compound; symmetry; functional; volume [Å³/atom]
PtKRbC2; P3m1; r²SCAN+rVV10; 25
LuPd2Si2; I4/mmm; r2SCAN; 17
RuK2Br6; I4/mmm; r²SCAN+rVV10; 30
BeNiSi; F-43m; PBE; 12